Computed values

- gaseous SiCpCl3, name: trichloro(cyclopentadienyl)silane: binary-encounter-Bethe (BEB) theory on G0W0 levels//ωB97X-D3(BJ) (remark: not checked against measurements) total electron-impact ionization cross section at 70 eV 24.6 Å², total electron-impact ionization cross section at 100 eV 23.6 Å², total electron-impact ionization cross section at 200 eV 18.3 Å², total electron-impact ionization cross section at 500 eV 10.5 Å², total electron-impact ionization cross section at 1000 eV 6.31 Å²
- gaseous SiMe(NH2), name: amido(methyl)silicon: binary-encounter-Bethe (BEB) theory on G0W0 levels//ωB97X-D3(BJ) (remark: not checked against measurements) total electron-impact ionization cross section at 70 eV 9.88 Å², total electron-impact ionization cross section at 100 eV 9.36 Å², total electron-impact ionization cross section at 200 eV 7.15 Å², total electron-impact ionization cross section at 500 eV 4.07 Å², total electron-impact ionization cross section at 1000 eV 2.44 Å²